Simulation summary

rev-vdW-DF2 gives the reaction Rh(cod)(Cp)* → Rh(cyclo[CH2CH2CHCHCH2CHCHCH])(Cp)* + H* on Rh(211) precovered with 1.1 (Cp) per nm² (1.78 nm² cell, cod: 1,5-cyclooctadiene) (remark: this method missed its lab check on clean surfaces' barriers; an adsorbate's ring lies on the surface, and has nearly left its metal) an activation barrier from the adsorbed reactant of 0.69 eV. rev-vdW-DF2 predicts that the reaction CO2* → CO* + O* on Ni-terminated δ-Ni2Si(100) (axes b < a < c) precovered with 5.7 CO per nm² (supercell area of 1.05 nm²) (remark: this method missed its lab check on clean surfaces' barriers; the layer rearranges into a higher form than its reference, and a lower one may exist) has an activation barrier from the adsorbed reactant of 0.67 eV, a reverse activation barrier from the separately adsorbed products of 1.34 eV and an energy of the transition state relative to the gas-phase reactant of 0.41 eV. optB88-vdW//rev-vdW-DF2 predicts that Si2H6* dissociation to 2 SiH3* on TaSi2(10-12) (Si-terminated) with a preadsorbed CH3O coverage of 7.9 nm⁻² (supercell area of 1.53 nm²) (remark: the same calculation in rev-vdW-DF2 missed its lab check on clean surfaces' barriers; the surface itself rearranges; the layer rearranges into a lower form than its reference; an adsorbed state may be short-lived; it may split as it lands; the layer has a lower arrangement that the search missed; counts from the reactant's rearranged layer; the top may be too high, as its layer is in a higher form than the reactant's; the search may have missed a lower arrangement of the layer; may include a further rebuilding of the surface) has an activation barrier from the adsorbed reactant of 2.18 eV. RPBE//rev-vdW-DF2 gives adsorbed AlHCl → adsorbed AlH + adsorbed Cl on θ-CuAl2(101) with Al/Cu termination an activation barrier from the adsorbed reactant of 0.46 eV. optB88-vdW//rev-vdW-DF2 gives the reaction HCHO* → HCO* + H* on Mo(110) precovered with 10.7 O per nm² (1.12 nm² cell) (remark: the same calculation in rev-vdW-DF2 missed its lab check on clean surfaces' barriers; the layer has a lower arrangement that the search missed) an activation barrier from the adsorbed reactant of 0.87 eV and an energy of the transition state less that on the clean surface, both relative to the gas of 0.84 eV. RPBE//rev-vdW-DF2 gives the reaction Co(acac)3* → Co(CH3C(O)CHC(CH2)O)(acac)2* + H* on Si-terminated CoSi2(111) precovered with 2.0 N(CH3)2 per nm² (1.49 nm² cell, acac: acetylacetonate) (remark: the reactant is unbound in this method, so this means little) an activation barrier from the adsorbed reactant of 2.84 eV. r2SCAN+rVV10//rev-vdW-DF2 predicts that SiH4* → SiH3* + H* over RuSi(110) in the CsCl structure type, Ru/Si-terminated, carrying 3.1 PF3/nm² (supercell area of 0.97 nm²) (remark: the same calculation in rev-vdW-DF2 missed its lab check on clean surfaces' barriers) has an activation barrier from the adsorbed reactant of 0.29 eV, a reverse activation barrier from the separately adsorbed products of 0.52 eV, an energy of the transition state relative to the gas-phase reactant of -1.09 eV and an energy of the transition state less that on the clean surface, both relative to the gas of 0.24 eV. r2SCAN+rVV10//rev-vdW-DF2 gives the fragmentation of surface-bound Ru(CO)5 into surface-bound Ru(CO)4 and CO on aluminum-terminated RuAl(100) with 14.9 predeposited aluminum atoms per square nanometer (supercell area of 1.61 nm²) (remark: the same calculation in rev-vdW-DF2 missed its lab check on clean surfaces' barriers; an adsorbed state may be short-lived; the surface itself rearranges; the layer is metastable; further bonds break past the saddle) an activation barrier from the adsorbed reactant of 0.21 eV. RPBE//rev-vdW-DF2 predicts that the surface reaction CHCHCC_ads → C2H2_ads + C2_ads on Ni2Al3(10-11), Al termination has an activation barrier from the adsorbed reactant of 1.28 eV. rev-vdW-DF2 gives the formation of Mo* and cyclo[CCHCHCHCHCH]* from Mo(cyclo[CCHCHCHCHCH])* on the Mo5Si3(110) surface terminated by Si atoms (remark: this method missed its lab check; DFT didn't follow the whole path; the saddle is mainly another motion than the bond's breaking) an activation barrier from the adsorbed reactant of 2.29 eV. rev-vdW-DF2 gives the formation of adsorbed 1,5-cyclooctadiene and H* from cyclo[CH2CH2CH2CHCH2CH2CHCH]* on Ir(100) (cod: 1,5-cyclooctadiene) (remark: this method missed its lab check) an activation barrier from the adsorbed reactant of 0.43 eV. optB88-vdW//rev-vdW-DF2 predicts that CH3C(CH2)NC(CH2)NC(CH2)CH3* → CH3C(CH)NC(CH2)NC(CH2)CH3* + H* on Al/Cu-terminated η2-CuAl(001) (axes b < c < a) (remark: the same calculation in rev-vdW-DF2 missed its lab check) has an activation barrier from the adsorbed reactant of 1.03 eV. RPBE//rev-vdW-DF2 predicts that the reaction Si2Cl6* → 2 SiCl3* on Ni/Si-terminated NiSi(111) precovered with 5.2 Cl per nm² (supercell area of 1.16 nm²) (remark: the search may have missed a lower arrangement of the layer; only an estimate, as no saddle converged; the reactant is unbound in this method, so this means little) has an activation barrier from the adsorbed reactant of 3.90 eV. rev-vdW-DF2 gives the reaction Pt(CH3)2(Cp)* → Pt(CH3)2* + (Cp)* on Si-terminated PtSi(011) (axes b < a < c) (remark: this method missed its lab check; the barrier may be too low, as DFT didn't follow the whole path) an activation barrier from the adsorbed reactant of 0.25 eV. rev-vdW-DF2 gives the reaction AlH3(N(CH3)3)* → AlH2(N(CH3)3)* + H* on Al-terminated Al3Ta(110) precovered with 7.2 CH3 per nm² (supercell area of 1.4 nm²) (remark: this method missed its lab check on clean surfaces' barriers; an adsorbed state may be short-lived; the layer has a lower arrangement that the search missed; only an estimate, as no saddle converged) an activation barrier from the adsorbed reactant of 0.10 eV. r2SCAN+rVV10//rev-vdW-DF2 predicts that the surface step chd* → cyclo[CH2CHCHCHCHCH]* + H* on the Ru(0001) surface carrying 5.9 preadsorbed Cl per nm² (1.02 nm² cell, chd: 1,3-cyclohexadiene) (remark: the same calculation in rev-vdW-DF2 missed its lab check on clean surfaces' barriers) has an activation barrier from the adsorbed reactant of 0.19 eV, a reverse activation barrier from the separately adsorbed products of 0.60 eV and an energy of the transition state less that on the clean surface, both relative to the gas of 1.61 eV. RPBE//rev-vdW-DF2 predicts that MoBr3(ads) → MoBr2(ads) + Br(ads) on hexagonal MoSi2(10-11) (Si termination) (remark: the surface itself rearranges) has an activation barrier from the adsorbed reactant of 0.25 eV. rev-vdW-DF2 predicts that the reaction Ti(CH3)Cl3* → Ti(CH2)Cl3* + H* on Si-terminated C54-TiSi2(111) precovered with 17.6 H per nm² (1.36 nm² cell) (remark: this method missed its lab check on clean surfaces' barriers; the surface itself rearranges; the layer rearranges into a higher form than its reference, and a lower one may exist; it may split as it lands; the layer has a lower arrangement that the search missed; the search may have missed a lower arrangement of the layer; may include a further rebuilding of the surface) has an activation barrier from the adsorbed reactant of 1.48 eV. rev-vdW-DF2 predicts that the reaction Al(acac)(CH3)2* → Al(CH3)2* + acac* on Pt(111) (acac: acetylacetonate) (remark: this method missed its lab check; a bond is so stretched that an adsorbate may be little more than its pieces; a reactant or product has no intact minimum; further bonds break past the saddle) has an activation barrier from the adsorbed reactant of 0.70 eV. optB88-vdW//rev-vdW-DF2 predicts that the reaction HI* → H* + I* on Si-terminated NbSi2(10-12) precovered with 7.8 F per nm² (1.53 nm² cell) (remark: the same calculation in rev-vdW-DF2 missed its lab check on clean surfaces' barriers; the surface itself rearranges; the layer rearranges into a lower form than its reference; the layer has a lower arrangement that the search missed; the barrier may be too high, as the path starts above the reactants' lowest state; counts from the reactant's rearranged layer; the top may be too high, as its layer is in a higher form than the reactant's) has an activation barrier from the adsorbed reactant of 0.84 eV. rev-vdW-DF2 predicts that F elimination from adsorbed ZrF2 to adsorbed ZrF on Si-terminated ZrSi2(021) (lattice axes c < a < b) (remark: this method missed its lab check) has an activation barrier from the adsorbed reactant of 0.83 eV. optB88-vdW//rev-vdW-DF2 predicts that the reaction Co(iPr-amd)2* → Co(CH3CH(CH2)NC(CH3)NCH(CH3)CH3)(iPr-amd)* + H* on Co/Si-terminated CoSi(100) precovered with 14.1 Si per nm² (1.56 nm² cell, iPr-amd: N,N'-diisopropylacetamidinate) (remark: the same calculation in rev-vdW-DF2 missed its lab check on clean surfaces' barriers; the surface itself rearranges; DFT didn't follow the whole path) has an activation barrier from the adsorbed reactant of 2.15 eV and an energy of the transition state relative to the gas-phase reactant of -0.41 eV. optB88-vdW//rev-vdW-DF2 predicts that the reaction Ti(CH3)Cl3* → TiCl3* + CH3* on Al-terminated γ-TiAl(110) precovered with 6.6 C2H5 per nm² (1.37 nm² cell) (remark: the same calculation in rev-vdW-DF2 missed its lab check on clean surfaces' barriers; the surface itself rearranges; an adsorbed state may be short-lived; the barrier may be far too high, as the path may not begin at the reactant's lowest pose; the layer rearranges into a higher form than its reference, and a lower one may exist; may include a further rebuilding of the surface) has an activation barrier from the adsorbed reactant of 3.23 eV. r2SCAN+rVV10//rev-vdW-DF2 gives the reaction Al(CH3)2F* → Al(CH3)2* + F* on Al-terminated NiAl(100) (remark: the same calculation in rev-vdW-DF2 missed its lab check) an activation barrier from the adsorbed reactant of 0.57 eV and an energy of the transition state relative to the gas-phase reactant of -1.43 eV.